r2SCAN-L run on SrRh2S6 (P-31m) finished: theoretical energy gap = 0.0 eV
DFT (PBEsol) run on V3Mn4Ga (Pmmm) finished: B_0 = 229 GPa
DFT (PBEsol) run on LuTaSe4 (P2/c, monoclinic), at 0.5 GPa finished: theoretical smallest valence-to-conduction band gap at the same k-point = 0.490 eV
rVV10 run on C6H6N2O2 (Pna21) finished: lowest q = 0 optical phonon frequency ν_opt (minus sign if imaginary) = 33.69 cm-1
HSE06 hybrid DFT run on NpSe (Fm-3m) finished: magnetization M = 2.2 μ_B/atom
DFT (PBEsol) run on NiAu2 (C2/m, monoclinic) finished: lowest q = 0 optical phonon frequency ν_opt (minus sign if imaginary) = 68.89 cm-1
rSCAN run on Cu2GeP2 (I-42d, tetragonal) (remark: doubtful: it includes the strain energy of another functional's geometry) finished: formation energy from the elements = 0.0 eV/atom
HSE06 hybrid DFT run on Ca2Ge3O8 (C2/m, monoclinic) finished: volume per atom = 12 A^3/atom